Simulation summary

r2SCAN+rVV10 run on Si2N2O (amorphous, surface groups per nm²: 1.7 NH2, 3.4 OH, 3.4 NH), etch step (*NH)2(*O)Si(OH) + HCl(g) → (*NH)2SiCl(OH) + *OH (HCl breaking the Si-O back bond), cleavage of the 1.66 Å bond of the Si initially coordinated by O at 1.62 and 1.66 Å and N at 1.70 and 1.73 Å, cell area 1.18 nm² (remark: this method missed its lab check on barriers; a higher saddle may lie on the way; its edge-sharing tetrahedra may be unusually reactive; one patch of a glass that a learned potential made; one site of one small amorphous model; the saddle covers only a later part of the step; the surface is metastable, as it has a lower form) finished: transition-state energy (relative to the separated reactants) = 0.96 eV
r2SCAN on HSE06 geometries run on carbon (space group Fd-3m, #227), vanadium at a substitutional site, charge 0, spin 1/2, about D2d symmetry, nucleus: C with 4 C at 1.54 to 1.56 Å, 2.96 Å from the atom with the most spin, mean of 8 alike finished: net spin on the atom (in its Voronoi cell) = 0.001 electrons
ωB97M-V//r2SCAN+rVV10 run on α-cristobalite SiO2(101) with 4.9 single silanols per nm², reaction O-H* + SbCl3 → O-SbCl2* + HCl (first ligand exchange), 1.63 nm² cell (remark: not checked against measurements) finished: adsorption energy before reaction (negative if bound) = -0.68 eV, reaction energy (from the separated reactants to the separated products) = 0.13 eV, reaction energy (from the separated reactants to the separated products, at the best site found) = -0.12 eV, reaction energy (from the separated reactants to the adsorbed products, before desorption) = -0.20 eV, desorption energy of the gaseous product = 0.33 eV
PBE0-D3(BJ)//ωB97X-D3(BJ) run on gas-phase ligand metathesis Sn(N(CH3)2)4 + SiH2Cl2 ⟶ Sn(N(CH3)2)3Cl + SiH2ClN(CH3)2 (remark: not checked against measurements; part of the path wasn't followed, so the barrier may be higher; a lower saddle may exist) finished: activation enthalpy at 298 K (from separated reactants, singlet path) = -11.2 kJ/mol